- Ag3 Cd2 Ge2 Li1 Se6 Te2 (space group P1, #1): mBEEF (remark: doubtful: it includes the strain energy of another functional's geometry) energy of mixing from Li2CdGeSe3Te and Ag2CdGeSe3Te in the Cm structure 0.221 meV/atom
- Ag1 Cd1 Ge1 Li1 Se3 Te1 (space group P1, #1): mBEEF (remark: doubtful: it includes the strain energy of another functional's geometry) energy of mixing from Li2CdGeSe3Te and Ag2CdGeSe3Te in the Cm structure -0.795 meV/atom